First-principles data

When the (100) surface of LiNO2 [Imm2] (9.9 Å film) is calculated with PBEsol, the conduction band minimum below the vacuum level is 3.82 eV. When a GeSi5(100) slab [Imm2] (7.8 Å film, hydrogen-capped) is calculated with LDA, the conduction band minimum below the vacuum level is 3.74 eV. We ran HSE06@PBE on a SnSi5(100) slab [I-4m2] (4.0 Å film, hydrogen-capped) and found that its conduction band minimum below the vacuum level is 2.88 eV. We ran HSE06 on a two-dimensional crystal of Zn2PBr [P3m1] (2 layers) and found that its conduction band minimum below the vacuum level is 3.55 eV. We ran r2SCAN+D3(BJ) on a sheet of InGaSSe [R3m] (1 layer) (remark: doubtful) and found that its conduction band minimum below the vacuum level is 4.27 eV. When the (100) surface of VNbO4 [Imm2] (4.0 Å film) is calculated with PBEsol, the conduction band minimum below the vacuum level is 4.05 eV. We ran SCAN on a two-dimensional crystal of WS3 [P4/ncc] (1 layer) and found that its conduction band minimum below the vacuum level is 4.76 eV. We ran r2SCAN on the (010) surface of Ga5As4Sb [Imm2] (10.2 Å film) and found that its conduction band minimum below the vacuum level is 4.22 eV. When the (11-20) surface of In2GaPAs2 [P3m1] (8.4 Å film) is calculated with HSE06, the conduction band minimum below the vacuum level is 3.76 eV. When an ordered Sn0.5Ge0.5(10-10) slab [P63mc] (7.5 Å film, hydrogen-capped) is calculated with LDA, the conduction band minimum below the vacuum level is 3.94 eV. We ran WC on a ZrGeO4(001) slab [I41/a] (7.9 Å film) and found that its conduction band minimum below the vacuum level is 3.54 eV. When a zincblende GaP(110) slab [F-43m] (5.8 Å film) is calculated with PBEsol+D3, the conduction band minimum below the vacuum level is 5.08 eV. Experiment gives it an electron affinity of 3.45 eV (single crystal, (110) face, cleaved surface, approximate preliminary value, photoemission). When the (11-20) surface of CdHgSe2 [P3m1] (4.3 Å film) is calculated with PBEsol, the conduction band minimum below the vacuum level is 3.91 eV. We ran r2SCAN on an Al5PAs3Sb(010) slab [Imm2] (4.1 Å film) and found that its conduction band minimum below the vacuum level is 3.62 eV. We ran r2SCAN+D4 on an anti-CdCl2-type Cs2O(11-20) slab [R-3m] (4.1 Å film) and found that its conduction band minimum below the vacuum level is 0.90 eV. In experiments on Cs2O (R-3m), the electron affinity is 0.6 eV. We ran r2SCAN+D3(BJ) on a two-dimensional crystal of BiSbSeTe2 [R3m] (2 layers) (remark: doubtful) and found that its conduction band minimum below the vacuum level is 4.05 eV.